crystal, symmetry, system, theory, remark, result
orthorhombic BaSr₃Ir₈Cu₂Sb₆, "Fmm2, orthorhombic", -, DFT-r2SCAN, -, density 10.96 g/cm³; mean distance to the nearest neighbour 2.754 Å; lattice constant a 8.765 Å; lattice constant b 8.794 Å; lattice constant c 21.98 Å; mean distance from Sr to its 16 nearest neighbours 3.436 Å
monoclinic In₆NP₃As₂, "Pm, monoclinic", "Ge substitutional on In (Ge_In) (site 2 of 6), 1 out of 12", DFT-r2SCAN, -, calculated gap between filled and empty levels 0.000 eV
monoclinic LaY₅As₆, "C2/m, monoclinic", "(010) face, t_film = 12.3 Å", DFT-r2SCAN, -, work function 3.86 eV
tetragonal La₂Fe₂O₃S₂, "I4/mmm, tetragonal", "(100) face, t_film = 5.9 Å", DFT-r2SCAN, -, surface energy 1.11 J/m²
α-MoB2, P6/mmm, "Zr substituting for Mo, 5.56% Zr", DFT-r2SCAN, -, lattice constant a 3.030 Å; lattice constant c 3.327 Å; mean distance from the doped site to its 12 nearest neighbours 2.441 Å; change in volume per atom 0.955 %
monoclinic VNbO₄, "Cm, monoclinic", "neutral vanadium vacancy (Vac_V) (5-fold site), supercell size: 36 atoms", DFT-HSE06, -, density of states within about 0.4 eV of the Fermi level 0.002 states/eV per atom; net spin moment of the cell 7 μB; largest spin moment on one atom 1.446 μB
tetragonal ZrFe₄Si₂, "P4₂/mnm, tetragonal", -, PBEsol+SOC, -, "density of states within about 0.4 eV of the Fermi level 0.949 states/eV per atom; largest spin moment on one atom 0.818 μB; largest orbital moment on one atom, in size 0.028 μB"
tetragonal Sr₂Ti₂As₂OF₂, "I4/mmm, tetragonal", "(100) face, t_film = 8.0 Å", r²SCAN+SOC, -, surface energy 1.12 J/m²
hexagonal Ca₅Mg, "P-6m2, hexagonal", "(11-20) face, t_film = 7.6 Å", r²SCAN+D3(BJ)-ATM, -, work function 2.67 eV
rock-salt InSe, "Fm-3m, cubic", "Li substitutional on In (Li_In), 1 out of 16", MS1, -, density of states within about 0.4 eV of the Fermi level 0.383 states/eV per atom
cubic URe₃O₁₂, "Im-3m, cubic", -, PBEsol+U, doubtful: it includes the strain energy of another functional's geometry, energy of mixing from UO3 and ReO3 in the Pm-3m structure 135.0 meV/atom
orthorhombic Sr₂IrPt₃Ga₄, "C222, orthorhombic", -, DFT-r2SCAN, -, lattice constant a 6.104 Å; lattice constant b 6.110 Å; lattice constant c 10.42 Å